First-principles data

| formula | symmetry | system | method | remark | result |
|---|---|---|---|---|---|
| tetragonal Ba₂TiSnO₆ | No. 99 | +1% biaxial strain in the (001) plane | rigid-ion Morse (force field) | doubtful | energy relative to the unstrained cell 2.117 meV/atom; mean in-plane stress, positive in tension 2.481 GPa |
| wurtzite zinc(II) sulfide | No. 186 | -0.8% biaxial strain in the (0001) plane | revPBE | - | energy relative to the unstrained cell 0.988 meV/atom; mean in-plane stress, positive in tension -1.065 GPa |
| monoclinic CrBiMoSb₃ | No. 6 | -1.2% uniaxial strain along [100] | MACE-MPA-0 (machine-learned potential) | - | energy relative to the unstrained cell 0.821 meV/atom; uniaxial stress, positive in tension -0.893 GPa |
| rhombohedral Sc₆InN₇ | No. 166 | -1.5% biaxial strain in the (0001) plane | MACE-MPA-0 (machine-learned potential) | - | energy relative to the unstrained cell 7.883 meV/atom; mean in-plane stress, positive in tension -7.391 GPa |
| tetragonal Sr₂HfSnO₆ | No. 83 | +1% biaxial strain in the (001) plane | MACE-MPA-0+D3(BJ) (machine-learned potential) | - | energy relative to the unstrained cell 2.402 meV/atom; mean in-plane stress, positive in tension 2.792 GPa |
| δ-tungsten mononitride | - | +0.8% uniaxial strain along [1-100] | SevenNet-0 (machine-learned potential) | - | energy relative to the unstrained cell 0.621 meV/atom; uniaxial stress, positive in tension 2.393 GPa |
| orthorhombic ordered Ge₀.₅Si₀.₅O₂ | No. 65 | +0.8% biaxial strain in the (001) plane | DFT-PBEsol | - | energy relative to the unstrained cell 1.269 meV/atom; mean in-plane stress, positive in tension 3.384 GPa |
| orthorhombic ScNbGa₂Sb₂ | No. 38 | +2.4% biaxial strain in the (001) plane | PET-MAD-S 1.6 (machine-learned potential) | - | energy relative to the unstrained cell 12.05 meV/atom; mean in-plane stress, positive in tension 3.886 GPa |
| tetragonal SnPbSeTe | No. 123 | -1.5% uniaxial strain along [001] | DFT-PBE | - | energy relative to the unstrained cell 2.711 meV/atom; uniaxial stress, positive in tension -1.846 GPa |
| B20 osmium monosilicide | - | +2% biaxial strain in the (111) plane, other dimensions held | DFT-PBE | - | energy relative to the unstrained cell 16.85 meV/atom; mean in-plane stress, positive in tension 9.421 GPa |
| orthorhombic MgInAlO₄ | No. 74 | +2% uniaxial strain along [001], other dimensions held | SevenNet-0+D3(BJ) (machine-learned potential) | - | energy relative to the unstrained cell 3.258 meV/atom; uniaxial stress, positive in tension 4.583 GPa |
| MgPbO2 | - | sheet, -1.5% biaxial strain in its plane | PBE+D3 | - | energy relative to the unstrained cell 4.891 meV/atom; mean in-plane stress, positive in tension -1.366 N/m |
| Si2N2O | Cmc21 | -2.4% biaxial strain in the (010) plane | PET-OMAD-S+D3(BJ) (machine-learned potential) | - | energy relative to the unstrained cell 12.28 meV/atom; mean in-plane stress, positive in tension -7.049 GPa |
| tetragonal Ga₂AlNSb₂ | No. 119 | +2% biaxial strain in the (110) plane | PET-MAD-S 1.6 (machine-learned potential) | - | energy relative to the unstrained cell 4.920 meV/atom; mean in-plane stress, positive in tension 1.772 GPa |
| Ba2ZrTiO6 | Fm-3m | +1.6% biaxial strain in the (110) plane, other dimensions held | DFT-PBEsol | - | energy relative to the unstrained cell 8.025 meV/atom; mean in-plane stress, positive in tension 6.063 GPa |
| tetragonal Pb₂HfNbO₆ | No. 123 | +0.75% biaxial strain in the (001) plane | optB88-vdW | doubtful | energy relative to the unstrained cell 1.808 meV/atom |
| Ruddlesden-Popper Ba2SnO4 | I4/mmm | -1.5% biaxial strain in the (001) plane | PET-OMat-S (machine-learned potential) | - | energy relative to the unstrained cell 4.313 meV/atom; mean in-plane stress, positive in tension -2.775 GPa |
| h-tungstic oxide | No. 191 | +2% uniaxial strain along [1-100] | PET-OMAD-S (machine-learned potential) | - | energy relative to the unstrained cell 6.400 meV/atom; uniaxial stress, positive in tension 6.811 GPa |
| cubic Sr₂TiSnO₆ | No. 225 | +1% biaxial strain in the (001) plane | SevenNet-l3i5 (machine-learned potential) | - | energy relative to the unstrained cell 2.424 meV/atom; mean in-plane stress, positive in tension 2.915 GPa |
| monoclinic CoNi₃Ge₂Si₂ | No. 6 | +1.5% biaxial strain in the (001) plane | PET-MAD-S 1.6 (machine-learned potential) | - | energy relative to the unstrained cell 4.178 meV/atom; mean in-plane stress, positive in tension 3.436 GPa |
| orthorhombic ordered Mg₀.₅Cd₀.₅GaAlO₄ | No. 44 | +2% uniaxial strain along [100] | DFT (r2SCAN) | - | energy relative to the unstrained cell 2.688 meV/atom; uniaxial stress, positive in tension 4.200 GPa |
| w-boron nitride | - | +2.4% biaxial strain in the (0001) plane, other dimensions held | DFT-PBE | - | energy relative to the unstrained cell 20.06 meV/atom; mean in-plane stress, positive in tension 22.63 GPa |
| orthorhombic ordered In₀.₅Ga₀.₅P₀.₅Sb₀.₅ | No. 25 | -2.4% biaxial strain in the (001) plane | PW91 | - | energy relative to the unstrained cell 8.657 meV/atom; mean in-plane stress, positive in tension -2.085 GPa |
| zinc-blende GaAs | F-43m | +2% biaxial strain in the (001) plane | rev-vdW-DF2 | - | energy relative to the unstrained cell 5.689 meV/atom; mean in-plane stress, positive in tension 1.910 GPa |